BeCd5S4Te2 (P3m1) by DFT-HSE06 → volume per atom 27 A^3/atom
TiWCo6 (Fm-3m) by DFT (LDA) → volume per atom 11 A^3/atom